Calculated properties

Fe5Co3Pt8 (space group Pm), Ru substituting for Fe (site 3 of 5), 1 in 10 by MACE-MPA-0 (machine-learned potential) -> ΔE_sub 0.70 eV